First-principles data

formula & space group & case & theory & remark & result \\
\hline
tetragonal Cs2 F4 Pd1 & P4/mmm, No. 123 & - & HSE06 & - & calculated band gap E_g 4.1 eV \\
SrCd4 & Imma & - & r2SCAN & - & density 6.76 g/cm3; E_hull (compound itself excluded from the hull) 82 meV/atom; atomization energy per atom 1.42 eV atom⁻¹; DOS at E_F 0.46 per eV per atom \\
cubic Cu1 Ge1 Ti6 & Pm-3, No. 200 & - & r2SCAN & - & Allen-Dynes logarithmic average frequency ω_ln calculated with the r2SCAN functional 21.7 meV; λ_ep⟨(ħω)²⟩ with the r²SCAN functional 135 meV² \\
rhombohedral ordered In0.5Al0.5Se & R3m, No. 160 & - & r2SCAN+rVV10 & - & net magnetization 0.0 Bohr magnetons per atom \\
hexagonal K1 O9 P3 Zn1 & P-6c2, No. 188 & - & r2SCAN & - & net magnetization 0.0 Bohr magnetons per atom \\
tetragonal Pr1 Sb1 Te1 & P4/nmm, No. 129 & - & r2SCAN+rVV10, Reuss's bound at 300 K & - & Reuss-averaged bulk modulus B_R at room temperature (r2SCAN+vdW) 60.6 GPa \\
cubic K2 Nb1 O6 Sb1 & Fm-3m, No. 225 & - & r2SCAN & without LO-TO splitting & highest-frequency Γ mode without LO–TO splitting 864 cm^-1 \\
SrCaP & R3m & - & PBEsol & - & volume per atom 37 Å^3/atom \\
monoclinic Ge1 Na2 S4 Zn1 & Pc, No. 7 & - & r2SCAN & - & net magnetization 0.0 Bohr magnetons per atom \\
LuReOs & Imma & no spin & r2SCAN & - & calculated band gap E_g 0.0 eV \\
triclinic Ca1 N5 Na3 O7 W4 & P1, No. 1 & - & r2SCAN & - & calculated lowest direct bandgap 1.41 eV \\
trigonal Ga5 O14 Sm3 Ti1 & P3, No. 143 & - & r2SCAN & - & density 6.25 g/cm3; E_hull (compound itself excluded from the hull) 36 meV/atom \\